Simulation summary

r2SCAN run on HfTiSi4 (F222) finished: electronic density of states near the Fermi level (within about 0.2 eV) = 0.317 states/eV per atom, Hill-averaged shear modulus GH = 113.1 GPa, polycrystalline Young's modulus (Hill) = 268.4 GPa, Drude plasma energy ħω_p averaged over directions = 5.567 eV, direction-averaged ρλ = 12.19 10⁻¹⁶ Ω m², νH = 0.187
PBEsol run on TiW2 (I4/mmm) finished: electronic density of states near the Fermi level (within about 0.2 eV) = 0.937 states/eV per atom, mean magnitude of the group velocity on the Fermi surface = 4.466 10⁵ m/s, Drude plasma energy ħω_p averaged over directions = 6.429 eV, ab-plane unscreened plasma frequency = 7.150 eV, c-axis unscreened plasma energy = 4.666 eV, direction-averaged ρλ = 6.601 10⁻¹⁶ Ω m²
r2SCAN run on VWC (Pmn21) finished: electronic density of states near the Fermi level (within about 0.2 eV) = 0.495 states/eV per atom, Hill-averaged shear modulus GH = 163.6 GPa, polycrystalline Young's modulus (Hill) = 415.8 GPa, Drude plasma energy ħω_p averaged over directions = 4.872 eV, direction-averaged ρλ = 10.17 10⁻¹⁶ Ω m², νH = 0.271
PBEsol run on B2 YZn, +2% biaxial strain in the (001) plane finished: electronic density of states near the Fermi level (within about 0.2 eV) = 1.122 states/eV per atom, mean magnitude of the group velocity on the Fermi surface = 2.920 10⁵ m/s, Drude plasma energy ħω_p averaged over directions = 3.975 eV, ab-plane unscreened plasma frequency = 4.138 eV, c-axis unscreened plasma energy = 3.627 eV, direction-averaged ρλ = 11.46 10⁻¹⁶ Ω m²
LDA run on Pt (Fm-3m), at 5 GPa finished: electronic density of states near the Fermi level (within about 0.2 eV) = 1.696 states/eV per atom, mean magnitude of the group velocity on the Fermi surface = 4.514 10⁵ m/s
LDA run on B2 cobalt aluminide finished: electronic density of states near the Fermi level (within about 0.2 eV) = 0.383 states/eV per atom, mean magnitude of the group velocity on the Fermi surface = 3.066 10⁵ m/s, Hill-averaged shear modulus GH = 125.6 GPa, polycrystalline Young's modulus (Hill) = 314.1 GPa, stiffness matrix element C11 = 325.9 GPa, stiffness matrix element C12 = 152.2 GPa [experiment: Young's modulus 294 GPa (B2)]
PBE run on MoZrN2 (P4/nmm) finished: electronic density of states near the Fermi level (within about 0.2 eV) = 0.670 states/eV per atom
r2SCAN+rVV10 run on NiAs-type nickel bismuthide (P6_3/mmc) finished: electronic density of states near the Fermi level (within about 0.2 eV) = 0.595 states/eV per atom, mean magnitude of the group velocity on the Fermi surface = 6.330 10⁵ m/s